Simulation summary

1. AsK₃Se₃ (P2₁3): Boltzmann equation in r2SCAN+rVV10 share of the lattice thermal conductivity that is tunnelling between modes at 300 K by the Boltzmann equation in r2SCAN 41.75 %, ratio of the best direction's lattice thermal conductivity to the worst's at 300 K by the Boltzmann equation in r2SCAN 1.00, lattice thermal conductivity in its worst direction at 300 K by the Boltzmann equation in r2SCAN 0.35 W/(m K), mean width of the phonons, as a share of their frequency, at 300 K by the Boltzmann equation in r2SCAN 5.10 %, mean lattice thermal conductivity at 300 K by the Boltzmann equation in r2SCAN 0.35 W/(m K)
2. CuGa₅S₈ (copper gallium sulfide) (P4̄2m): Boltzmann equation in r2SCAN share of the lattice thermal conductivity that is tunnelling between modes at 300 K by the Boltzmann equation in r2SCAN 1.54 %, ratio of the best direction's lattice thermal conductivity to the worst's at 300 K by the Boltzmann equation in r2SCAN 1.44, lattice thermal conductivity in its worst direction at 300 K by the Boltzmann equation in r2SCAN 7.35 W/(m K), mean width of the phonons, as a share of their frequency, at 300 K by the Boltzmann equation in r2SCAN 1.05 %, mean lattice thermal conductivity in r2SCAN at 300 K 9.5 W/(m K)
3. MgHgCd₂S₄ (magnesium mercury cadmium sulfide) (I4̄2m): Boltzmann equation in r2SCAN+rVV10 share of the lattice thermal conductivity that is tunnelling between modes at 300 K by the Boltzmann equation in r2SCAN 5.02 %, ratio of the best direction's lattice thermal conductivity to the worst's at 300 K by the Boltzmann equation in r2SCAN 1.34, lattice thermal conductivity in its worst direction at 300 K by the Boltzmann equation in r2SCAN 1.68 W/(m K), mean width of the phonons, as a share of their frequency, at 300 K by the Boltzmann equation in r2SCAN 1.93 %, mean lattice thermal conductivity at 300 K by the Boltzmann equation in r2SCAN 2.06 W/(m K)
4. wurtzite-derived Mg₂N₃Sb (Cmc2₁): Boltzmann equation in r2SCAN share of the lattice thermal conductivity that is tunnelling between modes at 300 K by the Boltzmann equation in r2SCAN 0.36 %, ratio of the best direction's lattice thermal conductivity to the worst's at 300 K by the Boltzmann equation in r2SCAN 1.25, lattice thermal conductivity in r2SCAN at 300 K in the worst direction 38.3 W/(m K), mean width of the phonons, as a share of their frequency, at 300 K by the Boltzmann equation in r2SCAN 0.48 %, mean lattice thermal conductivity at 300 K by the Boltzmann equation in r2SCAN 41.67 W/(m K)
5. thallium indium disulfide-III: Boltzmann equation in r2SCAN+rVV10 share of the lattice thermal conductivity that is tunnelling between modes at 300 K by the Boltzmann equation in r2SCAN 9.00 %, ratio of the best direction's lattice thermal conductivity to the worst's at 300 K by the Boltzmann equation in r2SCAN 1.41, lattice thermal conductivity in its worst direction at 300 K by the Boltzmann equation in r2SCAN 1.30 W/(m K), mean width of the phonons, as a share of their frequency, at 300 K by the Boltzmann equation in r2SCAN 5.20 %, mean lattice thermal conductivity at 300 K by the Boltzmann equation in r2SCAN 1.65 W/(m K)
6. BaLaGaO₄ (barium lanthanum gallium oxide) (P2₁2₁2₁): Boltzmann equation in r2SCAN share of the lattice thermal conductivity that is tunnelling between modes at 300 K by the Boltzmann equation in r2SCAN 21.00 %, ratio of the best direction's lattice thermal conductivity to the worst's at 300 K by the Boltzmann equation in r2SCAN 1.05, lattice thermal conductivity in its worst direction at 300 K by the Boltzmann equation in r2SCAN 1.98 W/(m K), mean width of the phonons, as a share of their frequency, in r2SCAN at 300 K 3.2 %, mean lattice thermal conductivity at 300 K by the Boltzmann equation in r2SCAN 2.04 W/(m K)
7. potassium ditelluride (K₂Te₂) (P6₃/mmc): Boltzmann equation in r2SCAN share of the lattice thermal conductivity that is tunnelling between modes at 300 K by the Boltzmann equation in r2SCAN 11.67 %, ratio of the best direction's lattice thermal conductivity to the worst's at 300 K by the Boltzmann equation in r2SCAN 1.59, lattice thermal conductivity in its worst direction at 300 K by the Boltzmann equation in r2SCAN 0.40 W/(m K), mean width of the phonons, as a share of their frequency, at 300 K by the Boltzmann equation in r2SCAN 7.10 %, mean lattice thermal conductivity in r2SCAN at 300 K 0.56 W/(m K)
8. orthorhombic barium disilicide: Boltzmann equation in r2SCAN share of the lattice thermal conductivity that is tunnelling between modes at 300 K by the Boltzmann equation in r2SCAN 7.00 %, ratio of the best direction's lattice thermal conductivity to the worst's at 300 K by the Boltzmann equation in r2SCAN 1.22, lattice thermal conductivity in its worst direction at 300 K by the Boltzmann equation in r2SCAN 1.31 W/(m K), mean width of the phonons, as a share of their frequency, at 300 K by the Boltzmann equation in r2SCAN 2.40 %, mean lattice thermal conductivity in r2SCAN at 300 K 1.4 W/(m K); vs measured: thermal conductivity = 1.55 W/(m K) (293 K)